Q: What does r2SCAN+rVV10//rev-vdW-DF2 give for the decomposition of surface-bound CH2C(CH)CH2 to surface-bound CH2C(C)CH2 and hydrogen adatom on Ru(10-11) (remark: the same calculation in rev-vdW-DF2 missed its lab check)?
A: The activation barrier from the adsorbed reactant is 0.23 eV.

Task: estimate the RPBE result for Rh Σ5 (001) twist GB (fcc) with Zr (A = 0.72 nm² per solute) (remark: only its sign in r2SCAN was checked against measurements).
Answer: Rice-Wang change in the work of separation per solute atom (negative if embrittling) (solute at its most stable site on either fracture surface) 0.27 eV

Q: What does PBEsol on HSE06 geometries give for a C–F defect pair (C_O–F_i) in alpha-quartz silica (charge 0, spin 1/2, about C1 symmetry, nucleus: Si with 3 O at 1.61 Å and 1 C at 1.82 Å, 1.82 Å from the atom with the most spin, mean of 2 alike) (remark: the isotropic part lacks core polarization)?
A: The isotropic ²⁹Si hyperfine coupling a is 40.6 MHz and the axial ²⁹Si hyperfine coupling b (A∥ = a + 2b) is -2.02 MHz.

Task: estimate the r²SCAN result for interstitial H in amorphous InGaZnO4 (cooled at 3 K/ps) (mean over samples) (remark: a learned potential made the glass; the activation energy is too high, to judge by measurements).
Answer: long-range migration barrier from the deepest site (charge +1) 1.27 eV